Compound & Symmetry & Method & Spin moment per Ce atom [Bohr magnetons] \\
\hline
CeRhAs (cerium rhodium arsenide) & Pnma & rVV10 & 0.00 \\